First-principles data

Formula; System; Theory; Result
a 4-atom Bi cluster on monolayer h-BN; lowest flat-lying form; r2SCAN+rVV10; "shortest Bi-Bi distance in the cluster 2.93 Å; shortest interatomic distance to B in the surface 3.57 Å; total Bader charge of the cluster 0.07 e; cluster net spin magnetic moment from Hirshfeld analysis 0.0 μ_B; adhesion energy relative to the free cluster frozen in its supported geometry (positive = bound) 0.60 eV"
a 4-atom Bi cluster on Ta(110); lowest heaped or upright form; r2SCAN+rVV10; "shortest Bi-Bi distance in the cluster 2.79 Å; shortest interatomic distance to Ta in the surface 2.84 Å; total Bader charge of the cluster -1.02 e; cluster net spin magnetic moment from Hirshfeld analysis 0.0 μ_B; adhesion energy relative to the free cluster frozen in its supported geometry (positive = bound) 6.95 eV"
Bi_4 on single-layer MoS2; lowest in energy among the heaped or upright isomers; r2SCAN+rVV10; "shortest Bi-Bi distance in the cluster 2.98 Å; shortest interatomic distance to S in the surface 3.73 Å; total Bader charge of the cluster 0.22 e; cluster net spin magnetic moment from Hirshfeld analysis 0.0 μ_B; adhesion energy relative to the free cluster frozen in its supported geometry (positive = bound) 0.73 eV"